{"compound": "AlGaPSb", "space_group": "R3m, no. 160", "method": "PBE", "electron band mass [mₑ]": 0.30}
{"compound": "Al6AsP2Sb3", "space_group": "P31m, no. 157", "method": "PBEsol", "remark": "doubtful: the gap is so narrow that the bands may be inverted", "electron band mass [mₑ]": 0.14}
{"compound": "Hf2ZrTiS8", "space_group": "C2/m", "system": "sheet, 1 layer", "method": "LDA", "remark": "doubtful", "electron band mass [mₑ]": 0.48}
{"compound": "AlGaInN3", "space_group": "P3m1, no. 156", "method": "LDA", "electron band mass [mₑ]": 0.12}
{"compound": "ordered SrSe0.75S0.25", "space_group": "Pm-3m, no. 221", "method": "PBEsol", "electron band mass [mₑ]": 0.37}
{"compound": "ordered Na0.625Li0.375F", "space_group": "I4/mmm, no. 139", "method": "PBE+D3(BJ)", "electron band mass [mₑ]": 0.64}
{"compound": "LaLi3CSe", "space_group": "P3m1, no. 156", "method": "AM05", "electron band mass [mₑ]": 0.72}
{"compound": "Hf3ZrS5Se3", "space_group": "Pm", "system": "sheet, 2 layers", "method": "rev-vdW-DF2", "electron band mass [mₑ]": 0.36}
{"compound": "rhombohedral Bi2Te3", "space_group": "R-3m, no. 166", "system": "2D form, thickness of 2 layers", "method": "LDA", "electron band mass [mₑ]": 0.08}
{"compound": "Se5S", "space_group": "C2", "method": "rSCAN", "electron band mass [mₑ]": 0.17}
{"compound": "Hf2GeSi3N8", "space_group": "Cm, no. 8", "method": "PBEsol", "electron band mass [mₑ]": 0.30}
{"compound": "In2TeSe", "space_group": "R3m", "system": "sheet, 1 layer", "method": "PBE+D3(BJ)", "electron band mass [mₑ]": 0.17}